compound; symmetry; case; method; result
Co3Fe; Pm-3m; on the lattice of Pt3Fe; SevenNet-l3i5 (machine-learned potential); lowest zone-center optical phonon frequency (negative if imaginary) -26.70 cm⁻¹
GaScO3; R32; -; DFT-PBEsol; lowest zone-center optical phonon frequency (negative if imaginary) 170.8 cm⁻¹
ordered ZnS₀.₅Se₀.₅; P3m1, #156; -1.5% uniaxial strain along [11-20]; DFT-PBE; lowest zone-center optical phonon frequency (negative if imaginary) 56.64 cm⁻¹
Sc2AlN3; I4/mmm; +1.2% biaxial strain in the (110) plane; DFT-PBE; lowest zone-center optical phonon frequency (negative if imaginary) -101.5 cm⁻¹
ordered Hg₀.₅Zn₀.₅Te; P6₃mc, #186; -; Stillinger-Weber (force field); lowest zone-center optical phonon frequency (negative if imaginary) 26.37 cm⁻¹
VWSi₄; Amm2, #38; -; PET-OMat-S (machine-learned potential); lowest zone-center optical phonon frequency (negative if imaginary) 125.0 cm⁻¹
Sc₂CN; P4/mmm, #123; -; PET-MAD-S 1.6 (machine-learned potential); lowest zone-center optical phonon frequency (negative if imaginary) 241.7 cm⁻¹
ordered Nb₀.₅Ta₀.₅N; P6̄m2, #187; -; MACE-MPA-0 (machine-learned potential); lowest zone-center optical phonon frequency (negative if imaginary) 161.8 cm⁻¹
CdI2-type platinum diselenide; -; -1% biaxial strain in the (0001) plane; vdW-DF-cx; lowest zone-center optical phonon frequency (negative if imaginary) 169.4 cm⁻¹
Ga₅InN₆; R3, #146; -; DFT-PBEsol; lowest zone-center optical phonon frequency (negative if imaginary) 120.5 cm⁻¹
InB₃N₃P; Pmm2, #25; -; PET-OMat-S+D3(BJ) (machine-learned potential); lowest zone-center optical phonon frequency (negative if imaginary) -109.3 cm⁻¹
BaCaMg₄As₄; P2/m, #10; -2.4% biaxial strain in the (001) plane, other dimensions held; DFT-PBEsol; lowest zone-center optical phonon frequency (negative if imaginary) 90.48 cm⁻¹
La₂CuSi; P4/mmm, #123; -; MACE-MPA-0 (machine-learned potential); lowest zone-center optical phonon frequency (negative if imaginary) 48.68 cm⁻¹
cubic CsHgCl₃; Pm3̄m, #221; -1.5% uniaxial strain along [110]; DFT-PBE; lowest zone-center optical phonon frequency (negative if imaginary) 34.17 cm⁻¹
NiClI; R3m, #160; at 4 GPa; DFT (LDA); lowest zone-center optical phonon frequency (negative if imaginary) 125.0 cm⁻¹
body-centered tetragonal carbon; -; -; DFT-PBEsol; lowest zone-center optical phonon frequency (negative if imaginary) 755.4 cm⁻¹
B2PN; -; sheet, -1.5% biaxial strain in its plane; DFT-PBEsol; lowest zone-center optical phonon frequency (negative if imaginary) 32.31 cm⁻¹
Ni₃Cu₃Sn₂; Pm, #6; -; PET-OMat-S (machine-learned potential); lowest zone-center optical phonon frequency (negative if imaginary) 86.29 cm⁻¹
ordered Ge₀.₇₅Si₀.₂₅O₂; Cmmm, #65; +3% biaxial strain in the (001) plane, other dimensions held; DFT-PBEsol; "lowest zone-center optical phonon frequency (negative if imaginary) 153.7 cm⁻¹; ε_∞ (isotropic average) 4.336; polarization-averaged long-wavelength refractive index 2.082"
YCd₃; Fm3̄m, #225; -; DFT-PBEsol; lowest zone-center optical phonon frequency (negative if imaginary) 98.88 cm⁻¹
HYO₂; Pmn2₁, #31; -; DFT-r2SCAN; "lowest zone-center optical phonon frequency (negative if imaginary) 116.9 cm⁻¹; ε_∞ (isotropic average) 3.391; polarization-averaged long-wavelength refractive index 1.841"
ordered Mg₀.₅Hg₀.₅O; P3m1, #156; -; MACE-MPA-0 (machine-learned potential); lowest zone-center optical phonon frequency (negative if imaginary) 40.99 cm⁻¹
CdZnGa₄O₈; C2/m, #12; -; DFT-PBE; lowest zone-center optical phonon frequency (negative if imaginary) 69.95 cm⁻¹
AlSn; P63/mmc; -; DFT-PBE; lowest zone-center optical phonon frequency (negative if imaginary) 86.91 cm⁻¹
HfSiO₄ (hafnium orthosilicate); C2/m, #12; on the lattice of HfTiO4; PET-OMat-S (machine-learned potential); lowest zone-center optical phonon frequency (negative if imaginary) -266.8 cm⁻¹
ordered Hf₁.₅Ti₀.₅N; Cc, #9; -; PET-OMat-S (machine-learned potential); lowest zone-center optical phonon frequency (negative if imaginary) 63.80 cm⁻¹
Al₂TeO₆; P4̄2₁m, #113; -; MACE-MPA-0+D3(BJ) (machine-learned potential); lowest zone-center optical phonon frequency (negative if imaginary) 120.0 cm⁻¹
ordered Si₀.₅Sn₀.₅; R3̄m, #166; +1% biaxial strain in the (11-20) plane; DFT-PBE; lowest zone-center optical phonon frequency (negative if imaginary) 54.31 cm⁻¹
CaZnO₂; P4̄m2, #115; -; rigid-ion Morse (force field); lowest zone-center optical phonon frequency (negative if imaginary) 73.24 cm⁻¹
Mg₄ZrTiO₈; C2/m, #12; -; MACE-MPA-0+D3(BJ) (machine-learned potential); lowest zone-center optical phonon frequency (negative if imaginary) 60.16 cm⁻¹
CoAl2O4; Fd-3m; +2.4% biaxial strain in the (001) plane; PET-OMat-S (machine-learned potential); lowest zone-center optical phonon frequency (negative if imaginary) 175.6 cm⁻¹
PbSiC₂; P3m1, #156; -1.5% biaxial strain in the (10-10) plane, other dimensions held; DFT-PBE; lowest zone-center optical phonon frequency (negative if imaginary) 134.2 cm⁻¹